Computed values

Ca2SnO4 [Pbam]
functional: r²SCAN
electron effective mass: 0.40 m_e

Hf4AuAl3 [Pmm2]
functional: r²SCAN
atomic volume: 19.0 Å³/atom

Rb2Hg3Cl8 [C2/m]
functional: r²SCAN+rVV10
Vzz(Rb): 0.83 ×10²¹ V/m²
Rb-site field-gradient asymmetry parameter: 0.44
unsigned quadrupole coupling constant (QCC) of Rb: 2.68 MHz
highest pure quadrupole resonance frequency of rubidium: 1.38 MHz

Cs3LaCl6 [C2/c]
functional: HSE
calculated minimum vertical gap between the valence and conduction bands: 6.31 eV
calculated electronic band gap Eg with SOC included: 6.24 eV

PbVTeO6 [P-31c]
functional: r²SCAN
VB1–VB2 splitting in the spin channel of the VBM: 0.00 eV

CuHgPaTe3 [P21/m, no. 11]
functional: r²SCAN shifted to the HSE06 gap+SOC
long-wavelength index of refraction: 3.49
high-frequency dielectric constant: 12.2
index of refraction n for 589 nm light: 3.61
double refraction at long wavelengths: 0.463
Δn at 589 nm: 0.400
energy at which direct absorption first reaches 1 per micrometre: 0.86 eV

Nb6W5Fe [Immm, no. 71]
functional: r²SCAN
net magnetic moment μ: 0.00 Bohr magnetons per atom

La3YGe2C [Immm, no. 71]
functional: r²SCAN
mean atoms-in-molecules (AIM) charge on La: 1.49 e
mean atoms-in-molecules (AIM) charge on Y: 1.66 e
mean atoms-in-molecules (AIM) charge on Ge: -2.05 e
mean atoms-in-molecules (AIM) charge on C: -2.04 e

ScV3B8 [P6/mmm, no. 191]
functional: r²SCAN
interband imaginary permittivity ε″ at 3 eV: 12
interband imaginary permittivity ε″ at 5 eV: 7.9

BaErMn2O5 [P4/nmm, no. 129]
functional: r²SCAN+U
G: 74.0 GPa
tensile modulus: 187 GPa
Poisson coefficient: 0.27
theoretical density: 7.05 g cm⁻³
bulk modulus: 124 GPa
universal anisotropy index A^U: 0.81

FePt6Au [P4/mmm, no. 123]
functional: r²SCAN
ħω_p (intraband, unscreened): 5.88 eV
lowest bare plasma energy over all polarisations: 5.48 eV
plasmonic FOM (−Re ε/Im ε) at 633 nm: 0.66
opaque-surface solar absorptance α_sol: 26 %
visible light transmission (VLT) through a 10 nm film: 16 %
width of the hyperbolic region: 0.00 eV

BaAu3Zn2 [Cmcm, no. 63]
functional: r²SCAN
Drude plasma frequency: 3.75 eV
root-mean-square Fermi velocity: 5.75 ×10⁵ m/s
ρ0 × λ: 22.0 ×10⁻¹⁶ Ω m²
smallest principal plasma frequency: 3.00 eV
plasma frequency along the direction where it is highest: 4.30 eV
electrical resistivity times electron mean free path (ρ·λ) for transport along the best axis: 17.7 ×10⁻¹⁶ Ω m²

Cs2Cu2SeS [Amm2, no. 38]
functional: r²SCAN+rVV10
heat of formation: -0.86 eV atom⁻¹

Na3H5Se4O16 [P-1]
functional: r²SCAN
heat of formation: -1.05 eV atom⁻¹

C12H16N2O4Se [C2]
functional: r²SCAN+rVV10
electron effective mass: 2.30 m_e

C4H8CdO6 [P21/c, no. 14]
functional: r²SCAN+rVV10
heat of formation: -0.88 eV atom⁻¹

CaYMg2 [P4/mmm, no. 123]
functional: r²SCAN
site-resolved magnetic moment (Y): 0.15 μ_B

Hf2Zn3Al [Pmm2]
functional: r²SCAN
5d orbital population per Hf atom (occupied states): 3.6
occupied Hf 5d band centre relative to EF: -2.07 eV
3d orbital population per Zn atom (occupied states): 9.9
occupied Zn 3d band centre relative to EF: -7.44 eV
3p orbital population per Al atom (occupied states): 2.8
occupied Al 3p band centre relative to EF: -3.14 eV

K2TiMo3O12 [R-3m, no. 166]
functional: HSE
calculated minimum vertical gap between the valence and conduction bands: 3.18 eV
calculated electronic band gap Eg with SOC included: 3.11 eV

Zn3Po2Se [Cc, no. 9]
functional: r²SCAN+rVV10
mean atoms-in-molecules (AIM) charge on Zn: 0.60 e
mean atoms-in-molecules (AIM) charge on Po: -0.49 e
mean atoms-in-molecules (AIM) charge on Se: -0.82 e

C13H9MnNO5 [Imma]
functional: r²SCAN+rVV10 shifted to the HSE06 gap
refractive index at 589 nm for light polarized along a: 1.74
index of refraction along b at a wavelength of 589 nm: 1.87
refractive index for 589 nm light polarised parallel to the c-axis: 1.85

Fe4Si [I4/m, no. 87]
functional: r²SCAN
logarithmic volume derivative of the magnetic moment: 0.68
bulk modulus: 177 GPa

Ag2MgF4 [Cmmm, no. 65]
functional: r²SCAN shifted to the HSE06 gap
energy at which direct absorption first reaches 1 per micrometre: 3.86 eV
calculated absorption threshold measured from the band-gap energy: 0.62 eV
energy at which direct absorption first reaches 10 per micrometre: 6.07 eV
589 nm absorption coefficient due to k-conserving transitions: 0.00 per μm
photovoltaic efficiency limit of a 0.5 μm film from direct optical transitions: 0.6 %

UIr2 [Fd-3m]
functional: r²SCAN
remark: metallic, and in good metals electrons carry most of the heat
bulk modulus divided by modulus of rigidity: 2.13
longitudinal speed of sound: 4.23 km s⁻¹
transverse speed of sound: 2.27 km s⁻¹
average sound velocity: 2.54 km s⁻¹
Debye characteristic temperature: 290 K
κL,min: 0.72 W/m·K
measured: Debye temperature 227 K (MgCu2 type, polycrystal, calorimetric, low-temperature specific heat)